HSE run on Si on Hf's site near the interface of monoclinic HfO2(001) on amorphous SiO2, 0.4 Å into the monoclinic HfO2 from interface 2, at a site bonded to 7 O (remark: one site in one model; a metastable level; includes a wider rearrangement of the stack; involves a charge at which the stack's own anions bond to each other; this method missed its lab check; includes rebonding) finished: ΔQ (+2/+1) = 11.9 amu^½ Å
HSE run on hexagonal lanthanum sesquioxide, Ti(La), net spin 1 μB at charge 0 and 0 μB at charge -1, in a metastable form at charge 0 (remark: the spin is unsure) finished: ΔQ (0/-1) = 7.51 amu^½ Å, maximum ionic displacement between the 0 and -1 charge states = 0.68 Å
r²SCAN run on β-trisilicon tetranitride, (Ge(Si) + Ge(Si)) complex, net spin 0 μB at charge 0 and 1 μB at charge -1 (remark: one charge is never the lowest (negative U); the pair isn't bound at some charges) finished: ΔQ (0/-1) = 2.70 amu^½ Å, maximum ionic displacement between the 0 and -1 charge states = 0.26 Å
r²SCAN run on zinc-blende gallium monoarsenide, (C(As) + Va(As)) complex, net spin 0 μB at charge +2 and 1 μB at charge +1 (remark: one charge is never the lowest (negative U)) finished: ΔQ (+2/+1) = 5.27 amu^½ Å, maximum ionic displacement between the +2 and +1 charge states = 0.50 Å
DD-r2SCAN run on cubic indium monophosphide in F4̄3m, Pd(In), net spin 3 μB at charge 0 and 2 μB at charge -1 (remark: the spin is unsure) finished: ΔQ (0/-1) = 2.68 amu^½ Å, maximum ionic displacement between the 0 and -1 charge states = 0.11 Å
r²SCAN run on alpha-quartz silicon(IV) oxide in P3₂21, (B(Si) + P(Si)) complex, net spin 1 μB at charge +1 and 0 μB at charge 0, in a metastable form at charge 0 finished: ΔQ (+1/0) = 1.74 amu^½ Å, maximum ionic displacement between the +1 and 0 charge states = 0.18 Å
DD-r2SCAN run on monoclinic zirconium(IV) oxide in P2₁/c, Cd(Zr), net spin 0 μB at charge 0 and 1 μB at charge -1 (remark: one charge is never the lowest (negative U)) finished: ΔQ (0/-1) = 4.12 amu^½ Å, maximum ionic displacement between the 0 and -1 charge states = 0.70 Å
r²SCAN run on 3C-gallium monophosphide, Pd(Ga), net spin 2 μB at charge +1 and 3 μB at charge 0 (remark: the spin is unsure) finished: ΔQ (+1/0) = 1.20 amu^½ Å, maximum ionic displacement between the +1 and 0 charge states = 0.06 Å
HSE run on monoclinic hafnium(IV) oxide, (Sr(Hf) + Va(O)) complex, on the O site with 3 Hf neighbours at a mean 2.08 Å, net spin 1 μB at charge +1 and 0 μB at charge 0 (remark: one charge is never the lowest (negative U)) finished: ΔQ (+1/0) = 3.04 amu^½ Å, maximum ionic displacement between the +1 and 0 charge states = 0.31 Å
HISS run on sapphire (aluminum(III) oxide), Mo(Al), net spin 1 μB at charge -2 and 0 μB at charge -3 finished: ΔQ (-2/-3) = 1.09 amu^½ Å, maximum ionic displacement between the -2 and -3 charge states = 0.08 Å
HSE run on oxygen vacancy (V_O) in the vicinity of the GeO₂/Ge(001) interface, 0.9 Å into the amorphous GeO2 from interface 2, at a site bonded to 2 Ge (remark: one site in one model; one charge is only metastable; this method missed its lab check; includes rebonding) finished: ΔQ (+2/0) = 13.0 amu^½ Å
HSE run on cubic diindium trioxide, Au(In), on the In site with 6 O neighbours at a mean 2.18 Å, net spin 1 μB at charge +1 and 0 μB at charge 0, in a metastable form at charge 0 (remark: one charge is never the lowest (negative U)) finished: ΔQ (+1/0) = 2.89 amu^½ Å, maximum ionic displacement between the +1 and 0 charge states = 0.36 Å
HSE run on 4H-SiC in P63mc, interstitial H next to interstitial O, net spin 1 μB at charge 0 and 0 μB at charge -1, in a metastable form at charge -1 (remark: one charge is never the lowest (negative U); one charge would lose its carrier to a band) finished: ΔQ (0/-1) = 2.23 amu^½ Å, maximum ionic displacement between the 0 and -1 charge states = 0.33 Å
DD-r2SCAN run on c-boron nitride, Bᵢ, net spin 0 μB at charge +1 and 1 μB at charge 0, in a metastable form at charge +1 finished: ΔQ (+1/0) = 3.49 amu^½ Å, maximum ionic displacement between the +1 and 0 charge states = 0.60 Å
DD-r2SCAN run on diamond cubic elemental silicon, (Ge(Si) + S(Si)) complex, net spin 0 μB at charge +2 and 1 μB at charge +1 finished: ΔQ (+2/+1) = 2.04 amu^½ Å, maximum ionic displacement between the +2 and +1 charge states = 0.19 Å
HSE run on interstitial O near the interface of amorphous HfO2 on amorphous In2O3, 5.0 Å into the amorphous In2O3 from interface 2, bonded to 2 In + 1 O at charge +2, bonded to 3 In at charge -2 (remark: one site in one model; the glass itself may hold the carrier; includes a wider rearrangement of the stack; the defect moves or rebonds away from this site; not converged with the cell's size; its depth differs with its charge; this method missed its lab check; includes rebonding) finished: ΔQ (+2/0) = 40.7 amu^½ Å
DD-r2SCAN run on wurtzite gallium mononitride in P6₃mc, (Va(Ga) + Fᵢ) complex, net spin 0 μB at charge -2 and 1 μB at charge -3 (remark: one charge is never the lowest (negative U)) finished: ΔQ (-2/-3) = 6.55 amu^½ Å, maximum ionic displacement between the -2 and -3 charge states = 1.29 Å
r²SCAN run on diamond-cubic germanium in Fd3̄m, (B(Ge) + N(Ge)) complex, net spin 0 μB at charge 0 and 1 μB at charge -1 (remark: the pair isn't bound at some charges) finished: ΔQ (0/-1) = 1.03 amu^½ Å, maximum ionic displacement between the 0 and -1 charge states = 0.08 Å
HSE run on nitrogen vacancy near the a-Al₂O₃/a-Si₃N₄ interface, 5.2 Å into the amorphous Si3N4 from interface 2, at a site bonded to 3 Si (remark: one site in one model; not converged with the cell's size; this method missed its lab check; includes rebonding) finished: ΔQ (-1/-3) = 7.3 amu^½ Å
r²SCAN run on anatase TiO2 in I41/amd, Ni on Ti's site, net spin 1 μB at charge -1 and 2 μB at charge -2 finished: ΔQ (-1/-2) = 1.80 amu^½ Å, maximum ionic displacement between the -1 and -2 charge states = 0.22 Å
HISS run on wurtzite AlN in P63mc, Hf on Al's site next to a vacancy of N, net spin 1 μB at charge +3 and 0 μB at charge +2 (remark: the pair isn't bound at some charges) finished: ΔQ (+3/+2) = 3.05 amu^½ Å, maximum ionic displacement between the +3 and +2 charge states = 0.48 Å
HSE run on interstitial O near the interface of SiO₂ on Si₀.₇₅Ge₀.₂₅(001) strained to Si, 0.1 Å into the Si0.75Ge0.25 from interface 1, bonded to 2 Si at charge 0, bonded to 2 Si at charge -2 (remark: one site in one model; one charge is only metastable; its rebonding leaves an atom further out short of a bond; this method missed its lab check; includes rebonding) finished: ΔQ (0/-2) = 13.1 amu^½ Å
HSE run on O vacancy near the interface of Hf₀.₅Zr₀.₅O₂/SiO₂ on Si(001), 4.6 Å into the amorphous Hf0.5Zr0.5O2 from interface 2, the first interface of SiO2 with Hf0.5Zr0.5O2, at a site bonded to 2 Hf + 1 Zr (remark: one site in one model; one charge is only metastable; the glass itself may hold the carrier; a nearby site is lower; a lower state of another sort isn't counted; not converged with the cell's size; this method missed its lab check; includes rebonding) finished: ΔQ (+1/0) = 17.8 amu^½ Å
DD-r2SCAN run on B1 magnesium monoxide, Hg(Mg), net spin 0 μB at charge 0 and 1 μB at charge -1 finished: ΔQ (0/-1) = 1.26 amu^½ Å, maximum ionic displacement between the 0 and -1 charge states = 0.10 Å